First-principles data

## Ti2O3 in Cm
r2SCAN+U results
electron m* at 2° relative to the c axis: 1.3 m_e
electron effective mass along [010]: 2.0 m_e
electron mass in a direction 2° away from the perpendicular to the b–c plane: 2.4 m_e

## NaBeInF4 in P21/m
r2SCAN+rVV10 results
electron effective mass along [010]: 0.59 m_e
electron mass parallel to the a-axis: 1.1 m_e
me* (⊥ ab): 27 m_e